Q: What does PBEsol on HSE06 geometries give for the (Li_Al–H_i) defect complex in aluminium nitride (AlN) (charge +1, spin 1, about Cs symmetry, nucleus: Al with 4 N at 1.86 to 1.94 Å and 1 Li at 2.54 Å, 1.94 Å from the atom with the most spin, mean of 2 alike) (remark: the ground state is unsure)?
A: The ²⁷Al C_Q is 7.26 MHz and the spin density integrated over the atom's Voronoi cell is 0.003 electrons.

Task: estimate the r²SCAN on HSE06 geometries result for the (C_O–Si_Al) defect complex in α-aluminum(III) oxide (charge 0, spin 1/2, about C1 symmetry, nucleus: Al with 5 O at 1.88 to 2.02 Å and 1 C at 1.92 Å, 1.92 Å from the atom with the most spin).
Answer: ²⁷Al C_Q -12.9 MHz and spin density integrated over the atom's Voronoi cell 0.010 electrons